Computed values

t-HfO2 (101) slab in vacuum (P42/nmc, 5 cation layers), indexed on a 3.6 × 3.6 × 5.2 Å cell, with 4 H2O taken up on each face per 45 Å² cell / r2SCAN+rVV10 (remark: not checked against measurements; it may have no barrier to the lower form; some molecules are loosely bound and turn easily; sensitive to the arrangement of H; only metastable) / mean bond length of O bound to 2 cations (at the face with the lower vacuum level) 2.03 Å / mean Bader charge of O bound to 2 cations (at the face with the lower vacuum level) -1.30 e / mean bond length of O bound to 3 cations (at the face with the lower vacuum level) 2.11 Å / mean Bader charge of O bound to 3 cations (at the face with the lower vacuum level) -1.32 e / mean bond length of O bound to 4 cations (at the face with the lower vacuum level) 2.18 Å / mean Bader charge of O bound to 4 cations (at the face with the lower vacuum level) -1.33 e
a free-standing (001) film of 4 cation layers cut from monoclinic (P21/c) ZrO2, bare / r2SCAN+rVV10 (remark: not checked against measurements) / mean bond length of O bound to 2 cations (at the surface) 2.04 Å / mean Bader charge of O bound to 2 cations (at the surface) -1.27 e / mean bond length of O bound to 3 cations (at the surface) 2.08 Å / mean Bader charge of O bound to 3 cations (at the surface) -1.30 e / mean bond length of O bound to 4 cations (at the surface) 2.26 Å / mean Bader charge of O bound to 4 cations (at the surface) -1.37 e
slab model of the monoclinic Hf0.5Zr0.5O2 (001) surface (P21/c, free-standing, 6 cation layers), Hf and Zr in alternate planes, at +1.5% biaxial strain, bare / r2SCAN+rVV10 (remark: not checked against measurements) / mean bond length of O bound to 2 cations (at the face with the lower vacuum level) 2.05 Å / mean Bader charge of O bound to 2 cations (at the face with the lower vacuum level) -1.28 e / mean bond length of O bound to 3 cations (at the face with the lower vacuum level) 2.06 Å / mean Bader charge of O bound to 3 cations (at the face with the lower vacuum level) -1.28 e / mean bond length of O bound to 4 cations (at the face with the lower vacuum level) 2.26 Å / mean Bader charge of O bound to 4 cations (at the face with the lower vacuum level) -1.37 e